Simulation summary

According to DFT-r2SCAN, orthorhombic BeSiN2 in Pna21 (temperature: 500) has a lattice thermal conductivity along c at 500 K by the Boltzmann equation in r2SCAN of 68.98 W/(m K).